Within r²SCAN+D3(BJ), BeCN₂ [I4̄m2] is found to have a calculated band gap E_g of 4.10 eV.